Calculated properties

- InAl₃P₄ in R3m, no. 160, neutral indium-on-phosphorus antisite (In(P)) (site 1 of 4), 32-atom cell, μi = μi(pure element): r2SCAN (remark: doubtful) formation enthalpy 3.06 eV
- NbW2MoS8 in Pmm2, neutral W vacancy (site 1 of 2), 24-atom cell, from the pure elements: rSCAN (remark: doubtful: it includes the strain energy of another functional's geometry) formation enthalpy 6.54 eV
- WAl₅ in P6₃22, no. 182, substitutional mercury on the aluminum site (Hg(Al)) (site 1 of 3), 1/30 substitution: r2SCAN lattice parameter a 4.899 Å, length of lattice vector c 8.845 Å, mean dopant–neighbour distance over the 12 closest atoms 2.831 Å, ΔV/V (per-atom volumes) 1.369 %
- BaPtSi₃ (1 0 0) in I4mm, no. 107, 11.0 Å thick film: HISS average DOS within approximately ±0.2 eV of the Fermi level 0.353 states/eV per atom